Formula  Case  Theory  Remark  Standard Gibbs free energy change at 25 °C [kJ/mol]
aqueous conversion of [Sn(C2H7NO)(OH)(H2O)]⁺ (distorted seesaw, singlet, ligand bound by 1 alcohol OH and 1 amine N, protonated at coordinated alcohol O) to [Sn(C2H6NO)(H2O)2]⁺ (seesaw, singlet, ligand bound by 1 alcohol O and 1 amine N)  balanced by liquid water; ligand, in any protonation state: ethanolamine  PBE0-D3(BJ)/SMD//B3LYP-D4 with no outer waters  not checked against measurements  3.1
aqueous conversion of [Y(C2H4NO2)(OH)(H2O)5]⁺ (dodecahedral, singlet, ligand bound by 1 amine N and 1 carboxyl O) to [Y(C2H4NO2)(OH)(H2O)4]⁺ (pentagonal bipyramidal, singlet, ligand bound by 1 amine N and 1 carboxyl O)  balanced by liquid water; ligand, in any protonation state: glycinate  PBE0-D3(BJ)/SMD//B3LYP-D4 with no outer waters  not checked against measurements  -8.2
aqueous conversion of [Hg(SO4)2(H2O)4]²⁻ (octahedral, singlet, ligand bound by 2 sulfuryl O) to [Hg(SO4)2(H2O)3]²⁻ (square pyramidal, singlet, ligand bound by 2 sulfuryl O)  balanced by liquid water; ligand, in any protonation state: sulfate  LC-ωPBE-D3(BJ)/SMD//B3LYP-D4 with no outer waters  not checked against measurements  -14.2
aqueous conversion of [CeF4(H2O)3]⁻ (distorted capped trigonal prismatic, doublet) to [CeF4(H2O)]⁻ (trigonal bipyramidal, doublet)  balanced by liquid water  ωB97M-V/SMD//B3LYP-D4 with no outer waters  not checked against measurements  -16.4
aqueous conversion of [Hf(C9H6NO)(OH)3(H2O)] (distorted octahedral, singlet, ligand bound by 1 phenolic O and 1 ring N) to [Hf(C9H6NO)(OH)3(H2O)2] (octahedral, singlet, ligand bound by 1 phenolic O)  balanced by liquid water; ligand, in any protonation state: 8-hydroxyquinolinate  LC-ωPBE-D3(BJ)/SMD//B3LYP-D4 with no outer waters  not checked against measurements  22.8
the aqueous conversion of [Hg(SO4)(OH)(H2O)2]⁻ (seesaw, singlet, ligand bound by 1 sulfuryl O) to [Hg(SO4)(OH)(H2O)]⁻ (T-shaped, singlet, ligand bound by 1 sulfuryl O)  balanced by liquid water; ligand, in any protonation state: sulfate  ωB97M-V/SMD//B3LYP-D4 with 12 explicit outer waters and a learned potential's vibrations  not checked against measurements; unsure by about 10 kJ/mol  16.0
aqueous conversion of [Cu(NO3)3(H2O)2]⁻ (square pyramidal, doublet, ligand bound by 3 O) to [Cu(NO3)3(H2O)]⁻ (square pyramidal, doublet, ligand bound by 4 O)  balanced by liquid water; ligand, in any protonation state: nitrate  ωB97M-V/SMD//B3LYP-D4 with no outer waters  not checked against measurements  -2.2
aqueous conversion of [Cd(C2H3O2)(OH)(H2O)3] (octahedral, singlet, ligand bound by 2 carboxyl O) to [Cd(C2H3O2)(OH)(H2O)2] (trigonal bipyramidal, singlet, ligand bound by 2 carboxyl O)  balanced by liquid water; ligand, in any protonation state: acetate  ωB97M-V/SMD//B3LYP-D4 with 12 explicit outer waters and a learned potential's vibrations  not checked against measurements; unsure by about 10 kJ/mol  3.0
aqueous conversion of [Hf(C2H3O2)2(OH)3(H2O)]⁻ (pentagonal bipyramidal, singlet, ligand bound by 3 carboxyl O) to [Hf(C2H3O2)2(OH)3]⁻ (pentagonal bipyramidal, singlet, ligand bound by 4 carboxyl O)  balanced by liquid water; ligand, in any protonation state: acetate  r2SCAN-D4/SMD//B3LYP-D4 with no outer waters  not checked against measurements  -6.5
the aqueous conversion of [Y(SO4)(OH)(H2O)6] (dodecahedral, singlet, ligand bound by 1 sulfuryl O) to [Y(SO4)(OH)(H2O)5] (pentagonal bipyramidal, singlet, ligand bound by 1 sulfuryl O)  balanced by liquid water; ligand, in any protonation state: sulfate  ωB97M-V/SMD//B3LYP-D4 with no outer waters  not checked against measurements  13.0
aqueous conversion of [Pd(C2H6NO)(H2O)2]⁺ (square planar, singlet, ligand bound by 1 alcohol O and 1 amine N) to [Pd(C2H7NO)(OH)(H2O)]⁺ (square planar, singlet, ligand bound by 1 alcohol OH and 1 amine N, protonated at coordinated alcohol O)  balanced by liquid water; ligand, in any protonation state: ethanolamine  r2SCAN-D4/SMD//B3LYP-D4 with no outer waters  not checked against measurements  8.3
aqueous conversion of [Zr(C4H4O5)(H2O)5]²⁺ (distorted capped trigonal prismatic, singlet, ligand bound by 1 alcohol O and 1 carboxyl O, protonated at carboxyl O) to [Zr(C4H5O5)(OH)(H2O)4]²⁺ (pentagonal bipyramidal, singlet, ligand bound by 1 alcohol OH and 1 carboxyl O, protonated at carboxyl O and coordinated alcohol O)  balanced by liquid water; ligand, in any protonation state: L-malate  LC-ωPBE-D3(BJ)/SMD//B3LYP-D4 with no outer waters  not checked against measurements  1.8
aqueous conversion of [Cu(NH3)4(H2O)]³⁺ (square pyramidal, singlet) to [Cu(NH3)4(H2O)2]³⁺ (octahedral, singlet)  balanced by liquid water  LC-ωPBE-D3(BJ)/SMD//B3LYP-D4 with no outer waters  not checked against measurements  -2.7
aqueous conversion of [Mn(C2H4NO2)2(H2O)2] (distorted octahedral, sextet, ligand bound by 2 amine N and 2 carboxyl O) to [Mn(C2H4NO2)2(H2O)3] (octahedral, sextet, ligand bound by 1 amine N and 2 carboxyl O)  balanced by liquid water; ligand, in any protonation state: glycinate  ωB97M-V/SMD//B3LYP-D4 with no outer waters  not checked against measurements  19.8
aqueous conversion of [TiCl5(H2O)]²⁻ (octahedral, doublet) to [TiCl5]²⁻ (trigonal bipyramidal, doublet)  balanced by liquid water  ωB97M-V/SMD//B3LYP-D4 with no outer waters  not checked against measurements  15.1
the aqueous conversion of [NbO(H3SiO4)2(OH)(H2O)2] (distorted octahedral, singlet, ligand bound by 2 O, protonated at O ×6) to [NbO(H3SiO4)2(OH)(H2O)] (square pyramidal, singlet, ligand bound by 2 O, protonated at O ×6)  balanced by liquid water; ligand, in any protonation state: silicate  LC-ωPBE-D3(BJ)/SMD//B3LYP-D4 with no outer waters  not checked against measurements  3.3